Q: What does r2SCAN ΔSCF on r2SCAN+rVV10 geometries give for a surface Ru atom (bonded to 6 Al and 4 Ru, and to Cl of the adsorbate; level with the adsorbate-free surface's top heavy atom; one of 2 alike) beside reacted HfCl4 (split into Cl3Hf (on Al and Ru) and Cl (on Al and Ru)) on pristine RuAl (110) facet (areal coverage of 1.00 per square nanometer) (remark: its lab check passed, but had no case like this; other products may be lower)?
A: The Ru 3d5/2 CLS relative to the substrate component is -0.03 eV, the initial-state Ru 3d5/2 chemical shift referenced to the substrate signal is 0.10 eV and the final-state term of ΔEB(Ru 3d5/2) relative to the substrate peak is -0.13 eV.